chalcopyrite CuInSe2, (110) facet, film thickness 8.3 Å by PBE+D4 -> electron affinity χ 4.37 eV [experiment: CuInSe2 (I-42d): electron affinity = 4.58 eV]
PdNi (space group C2/m, No. 12), (001) facet, film thickness 17.3 Å by LDA -> magnetic moment per atom 0.52 Bohr magnetons per atom
Ti2Pd3Si2 (space group R3m, No. 160), tungsten replacing titanium (11-fold site), 1 out of 8 by PBE (remark: doubtful: it includes the strain energy of another functional's geometry) -> substitutional energy 2.93 eV
Mo4S5Se3 (space group P3m1, No. 156), bismuth replacing molybdenum (site 1 of 4), 1 out of 12 by LDA (remark: doubtful: it includes the strain energy of another functional's geometry) -> substitutional energy 5.63 eV
Sn2GeSe6 (space group P-31m, No. 162) by PBE+D3(BJ) -> Hill-averaged shear modulus G_H 19.66 GPa, modulus of elasticity (Hill average) 49.73 GPa, C11 109.5 GPa, C12 30.49 GPa, C13 16.36 GPa
BaCaSn2O6 (space group Fm-3m, No. 225) by LDA (remark: doubtful) -> orientationally averaged effective hole mass (harmonic average) 1.009 m_0
AlSiGeTaO8 (space group I-4m2, No. 119) by HSE06@PBE -> theoretical band-gap energy 5.83 eV
La2Ti2SiO9 (space group C2/m, No. 12) by PBE+U -> theoretical widest band gap in the vicinity of the Fermi level 2.904 eV, theoretical ε(lowest unoccupied) − ε(highest occupied) 2.904 eV